With r²SCAN+rVV10, we obtain for Ta–Ge–O glass (22 at.% Ta, 7.7 at.% Ge and 70.3 at.% O) (remark: a learned potential made the glass) a ⟨Z*⟩ of Ge of 3.97 e, a ⟨Z*⟩ of O of -2.33 e and a ⟨Z*⟩ of Ta of 6.04 e.
Calculations on Ta–Nb–Zr–Hf–O glass (16 at.% Ta, 6.2 at.% Nb, 4.4 at.% Zr, 3 at.% Hf and 70.4 at.% O) with r²SCAN+rVV10 (remark: a learned potential made the glass) yield a ⟨Z*⟩ of Hf of 5.31 e, a ⟨Z*⟩ of Nb of 6.02 e, a ⟨Z*⟩ of O of -2.50 e, a ⟨Z*⟩ of Ta of 6.05 e and a ⟨Z*⟩ of Zr of 5.49 e.
Calculations on amorphous Si56B32Mg12 oxide with r²SCAN+rVV10 (remark: a learned potential made the glass) yield a ⟨Z*⟩ of B of 2.22 e, a ⟨Z*⟩ of Mg of 2.00 e, a ⟨Z*⟩ of O of -1.60 e and a ⟨Z*⟩ of Si of 3.21 e.
Calculations on Hf–Ba–Zr–O glass (14.4 at.% Hf, 14.1 at.% Ba, 9.5 at.% Zr and 62 at.% O) with r²SCAN+rVV10 (remark: a learned potential made the glass) yield a ⟨Z*⟩ of Ba of 2.78 e, a ⟨Z*⟩ of Hf of 4.53 e, a ⟨Z*⟩ of O of -2.41 e and a ⟨Z*⟩ of Zr of 4.72 e.
Calculations on In–Ga–Zn–O glass (16.1 at.% In, 14 at.% Ga, 12.3 at.% Zn and 57.5 at.% O) with r²SCAN+rVV10 (remark: a learned potential made the glass) yield a ⟨Z*⟩ of Ga of 2.94 e, a ⟨Z*⟩ of In of 3.23 e, a ⟨Z*⟩ of O of -2.08 e and a ⟨Z*⟩ of Zn of 2.16 e.
With r²SCAN+rVV10, we obtain for GeTeSe glass (atomic ratio Ge:Te:Se = 14:50:36) (remark: a learned potential made the glass; the alloy has partly unmixed) a ⟨Z*⟩ of Ge of 2.55 e, a ⟨Z*⟩ of Se of -1.30 e and a ⟨Z*⟩ of Te of 0.23 e.
With r²SCAN+rVV10, we obtain for In–Zn–Mg–Ga–O glass (24.3 at.% In, 8.7 at.% Zn, 8.2 at.% Mg, 2.2 at.% Ga and 56.6 at.% O) (remark: a learned potential made the glass) a ⟨Z*⟩ of Ga of 2.82 e, a ⟨Z*⟩ of In of 3.18 e, a ⟨Z*⟩ of Mg of 2.05 e, a ⟨Z*⟩ of O of -2.10 e and a ⟨Z*⟩ of Zn of 2.08 e.
With r²SCAN+rVV10, we obtain for amorphous Zn36Sn31In20W13 oxide (remark: a learned potential made the glass) a ⟨Z*⟩ of In of 3.42 e, a ⟨Z*⟩ of O of -2.11 e, a ⟨Z*⟩ of Sn of 4.14 e, a ⟨Z*⟩ of W of 5.74 e and a ⟨Z*⟩ of Zn of 2.25 e.
Calculations on Hf–Sc–O–N glass (33.5 at.% Hf, 5.9 at.% Sc, 30.3 at.% O and 30.3 at.% N) with r²SCAN+rVV10 (remark: a learned potential made the glass) yield a ⟨Z*⟩ of Hf of 4.86 e, a ⟨Z*⟩ of N of -3.37 e, a ⟨Z*⟩ of O of -2.74 e and a ⟨Z*⟩ of Sc of 3.73 e.
With r²SCAN+rVV10, we obtain for Zn–In–Ga–O glass (22.2 at.% Zn, 12.9 at.% In, 9.3 at.% Ga and 55.6 at.% O) (remark: a learned potential made the glass) a ⟨Z*⟩ of Ga of 2.88 e, a ⟨Z*⟩ of In of 3.18 e, a ⟨Z*⟩ of O of -2.07 e and a ⟨Z*⟩ of Zn of 2.12 e.
With r²SCAN+rVV10, we obtain for B–Ca–Si–Al–O glass (22.9 at.% B, 7.2 at.% Ca, 6.4 at.% Si, 3.6 at.% Al and 59.8 at.% O) (remark: a learned potential made the glass) a ⟨Z*⟩ of Al of 2.76 e, a ⟨Z*⟩ of B of 2.16 e, a ⟨Z*⟩ of Ca of 2.37 e, a ⟨Z*⟩ of O of -1.62 e and a ⟨Z*⟩ of Si of 3.16 e.
Calculations on Al–Ta–Ti–O glass (13.1 at.% Al, 12.1 at.% Ta, 8.4 at.% Ti and 66.5 at.% O) with r²SCAN+rVV10 (remark: a learned potential made the glass) yield a ⟨Z*⟩ of Al of 3.18 e, a ⟨Z*⟩ of O of -2.25 e, a ⟨Z*⟩ of Ta of 5.75 e and a ⟨Z*⟩ of Ti of 4.66 e.
With r²SCAN+rVV10, we obtain for Sn–In–Si–Ga–O glass (19.6 at.% Sn, 7 at.% In, 5.3 at.% Si, 3.2 at.% Ga and 65 at.% O) (remark: a learned potential made the glass) a ⟨Z*⟩ of Ga of 3.06 e, a ⟨Z*⟩ of In of 3.37 e, a ⟨Z*⟩ of O of -2.02 e, a ⟨Z*⟩ of Si of 3.39 e and a ⟨Z*⟩ of Sn of 4.05 e.
Calculations on Si–O–N glass (35 at.% Si, 55.3 at.% O and 9.8 at.% N) with r²SCAN+rVV10 (remark: a learned potential made the glass) yield a ⟨Z*⟩ of N of -1.96 e, a ⟨Z*⟩ of O of -1.66 e and a ⟨Z*⟩ of Si of 3.18 e.
Calculations on amorphous Al85W15 oxide with r²SCAN+rVV10 (remark: a learned potential made the glass) yield a ⟨Z*⟩ of Al of 2.89 e, a ⟨Z*⟩ of O of -1.86 e and a ⟨Z*⟩ of W of 5.00 e.
Calculations on AsSe glass (atomic ratio As:Se = 24:76) with r²SCAN+rVV10 (remark: a learned potential made the glass) yield a ⟨Z*⟩ of As of 1.74 e and a ⟨Z*⟩ of Se of -0.55 e.
Calculations on Si–La–Al–O glass (21.4 at.% Si, 9.3 at.% La, 5 at.% Al and 64.3 at.% O) with r²SCAN+rVV10 (remark: a learned potential made the glass) yield a ⟨Z*⟩ of Al of 2.77 e, a ⟨Z*⟩ of La of 3.92 e, a ⟨Z*⟩ of O of -1.85 e and a ⟨Z*⟩ of Si of 3.22 e.
With r²SCAN+rVV10, we obtain for La–Si–O glass (31.2 at.% La, 7.3 at.% Si and 61.5 at.% O) (remark: a learned potential made the glass) a ⟨Z*⟩ of La of 4.04 e, a ⟨Z*⟩ of O of -2.43 e and a ⟨Z*⟩ of Si of 3.12 e.
Calculations on Sn–Al–O glass (25.5 at.% Sn, 9.4 at.% Al and 65.1 at.% O) with r²SCAN+rVV10 (remark: a learned potential made the glass) yield a ⟨Z*⟩ of Al of 3.01 e, a ⟨Z*⟩ of O of -2.03 e and a ⟨Z*⟩ of Sn of 4.07 e.
Calculations on InGeAsSe glass (atomic ratio In:Ge:As:Se = 20:25:6:49) with r²SCAN+rVV10 (remark: a learned potential made the glass) yield a ⟨Z*⟩ of As of -0.43 e, a ⟨Z*⟩ of Ge of 1.88 e, a ⟨Z*⟩ of In of 3.06 e and a ⟨Z*⟩ of Se of -2.16 e.
With r²SCAN+rVV10, we obtain for amorphous Ti55Hf45 oxide (remark: a learned potential made the glass) a ⟨Z*⟩ of Hf of 5.30 e, a ⟨Z*⟩ of O of -2.55 e and a ⟨Z*⟩ of Ti of 4.99 e.
Calculations on amorphous Ge24S50Te26 with r²SCAN+rVV10 (remark: a learned potential made the glass) yield a ⟨Z*⟩ of Ge of 2.66 e, a ⟨Z*⟩ of S of -1.40 e and a ⟨Z*⟩ of Te of 0.24 e.
Calculations on Zr–Nb–O glass (18.7 at.% Zr, 12.5 at.% Nb and 68.8 at.% O) with r²SCAN+rVV10 (remark: a learned potential made the glass) yield a ⟨Z*⟩ of Nb of 6.06 e, a ⟨Z*⟩ of O of -2.58 e and a ⟨Z*⟩ of Zr of 5.43 e.
With r²SCAN+rVV10, we obtain for AsSeS glass (atomic ratio As:Se:S = 33:28:39) (remark: a learned potential made the glass) a ⟨Z*⟩ of As of 1.75 e, a ⟨Z*⟩ of S of -0.99 e and a ⟨Z*⟩ of Se of -0.72 e.
With r²SCAN+rVV10, we obtain for amorphous In85Sn8Al7 oxide (remark: a learned potential made the glass) a ⟨Z*⟩ of Al of 2.84 e, a ⟨Z*⟩ of In of 3.27 e, a ⟨Z*⟩ of O of -2.14 e and a ⟨Z*⟩ of Sn of 4.00 e.
Calculations on GeSbTeSe glass (atomic ratio Ge:Sb:Te:Se = 17:27:50:6) with r²SCAN+rVV10 (remark: a learned potential made the glass) yield a ⟨Z*⟩ of Ge of 2.19 e, a ⟨Z*⟩ of Sb of 3.02 e, a ⟨Z*⟩ of Se of -2.54 e and a ⟨Z*⟩ of Te of -2.08 e.
With r²SCAN+rVV10, we obtain for amorphous Al65Pb25Si10 oxide (remark: a learned potential made the glass) a ⟨Z*⟩ of Al of 2.73 e, a ⟨Z*⟩ of O of -1.96 e, a ⟨Z*⟩ of Pb of 2.80 e and a ⟨Z*⟩ of Si of 3.16 e.
With r²SCAN+rVV10, we obtain for Ta–Si–Ti–Hf–O glass (17.6 at.% Ta, 5.8 at.% Si, 4.9 at.% Ti, 2.1 at.% Hf and 69.6 at.% O) (remark: a learned potential made the glass) a ⟨Z*⟩ of Hf of 5.36 e, a ⟨Z*⟩ of O of -2.34 e, a ⟨Z*⟩ of Si of 3.93 e, a ⟨Z*⟩ of Ta of 6.00 e and a ⟨Z*⟩ of Ti of 4.93 e.
With r²SCAN+rVV10, we obtain for In–Sn–O glass (36.2 at.% In, 3.1 at.% Sn and 60.6 at.% O) (remark: a learned potential made the glass) a ⟨Z*⟩ of In of 3.27 e, a ⟨Z*⟩ of O of -2.17 e and a ⟨Z*⟩ of Sn of 4.05 e.
Calculations on Hf–Al–Zr–O glass (24.2 at.% Hf, 7.6 at.% Al, 2.8 at.% Zr and 65.4 at.% O) with r²SCAN+rVV10 (remark: a learned potential made the glass) yield a ⟨Z*⟩ of Al of 3.01 e, a ⟨Z*⟩ of Hf of 4.90 e, a ⟨Z*⟩ of O of -2.37 e and a ⟨Z*⟩ of Zr of 5.08 e.
With r²SCAN+rVV10, we obtain for Si:H glass (73 at.% Si and 27 at.% H, ρ = 2.090 g/cm³) (remark: a learned potential made the glass) a ⟨Z*⟩ of H of -0.63 e and a ⟨Z*⟩ of Si of 0.23 e.
With r²SCAN+rVV10, we obtain for amorphous Si85Ba15 oxynitride with 52% N (remark: a learned potential made the glass) a ⟨Z*⟩ of Ba of 2.67 e, a ⟨Z*⟩ of N of -2.21 e, a ⟨Z*⟩ of O of -1.90 e and a ⟨Z*⟩ of Si of 3.08 e.